DFT results

compound & space group & method & lattice parameter a [Å] & unit-cell parameter c [Å] & ρ$_{calc}$ [g/cm³] & average nearest-neighbor distance [Å] & shortest interatomic distance d$_{min}$ [Å] \\
\hline
In$_{4}$CuAg & I422 & DFT (PBE) & 6.844 & 5.566 & 8.033 & 2.881 & 2.783 \\